{"formula": "HfSn2GeO8", "sg": "Cmmm", "case": "neutral Sn vacancy, 24-atom cell", "xc": "PBEsol+SOC", "remark": "doubtful: the moment doesn't fit the electron count, so bands are partly filled on this k-mesh", "total spin magnetic moment of the cell [μB]": 2.157, "maximum local spin moment [μB]": 0.387, "largest magnitude of the atomic orbital moment μ_L [μB]": 0.005}
{"formula": "LaCo2Ga5", "sg": "Immm", "case": "(010) surface, 17.1 Å film", "xc": "SevenNet-l3i5 (machine-learned potential)", "specific surface energy [J/m2]": 1.03}
{"formula": "monoclinic PtPdNi₃", "sg": "C2/m, no. 12", "xc": "LDA (VWN)", "DOS near E_F (about ±0.4 eV) [states/eV per atom]": 1.569, "spin polarization near the Fermi level [%]": -49.98, "maximum local spin moment [μB]": 0.784}
{"formula": "monoclinic ordered Na₀.₇₅Li₀.₂₅N₃", "sg": "C2/m, no. 12", "xc": "HSE06 hybrid DFT", "calculated electronic band gap [eV]": 5.28}
{"formula": "monoclinic bismuth oxyselenide", "sg": "C2/c, no. 15", "xc": "HISS", "calculated electronic band gap [eV]": 2.17}
{"formula": "trigonal Sc₃UCo₆Ge₂", "sg": "P3m1, no. 156", "xc": "DFT (PBEsol)", "mean atomic volume [Å^3/atom]": 13.7}
{"formula": "trigonal Ca₃Cu₂Mn₂Sb₄", "sg": "P-3m1, no. 164", "xc": "DFT (PBEsol)", "DOS near E_F (about ±0.4 eV) [states/eV per atom]": 0.330, "maximum local spin moment [μB]": 3.769}
{"formula": "cubic NbCr₄Ga", "sg": "F-43m, no. 216", "case": "silicon dopant on a gallium site, 1-in-4 replacement", "xc": "optB88-vdW", "remark": "doubtful: it includes the strain energy of another functional's geometry", "substitution energy E_sub [eV]": -0.16}
{"formula": "orthorhombic NbVMo₃", "sg": "Cmcm, no. 63", "case": "(0 0 1) slab, thickness t = 6.6 Å", "xc": "BEEF-vdW", "remark": "doubtful: it includes the strain energy of another functional's geometry", "specific surface energy [J/m2]": 2.84}
{"formula": "hexagonal Ca₃Mg₃In₂", "sg": "P-62m, no. 189", "case": "neutral indium vacancy defect, supercell size: 24 atoms", "xc": "rev-vdW-DF2", "DOS near E_F (about ±0.4 eV) [states/eV per atom]": 0.740}
{"formula": "tetragonal Mo₆PtAl", "sg": "P-4m2, no. 115", "case": "neutral molybdenum on the platinum site, supercell size: 32 atoms", "xc": "r2SCAN meta-GGA", "DOS near E_F (about ±0.4 eV) [states/eV per atom]": 0.679}
{"formula": "cubic BaIr₂", "sg": "P4₃32, no. 212", "case": "copper dopant on an iridium site, 1-in-16 replacement", "xc": "rev-vdW-DF2", "remark": "doubtful: it includes the strain energy of another functional's geometry", "substitution energy E_sub [eV]": 1.01}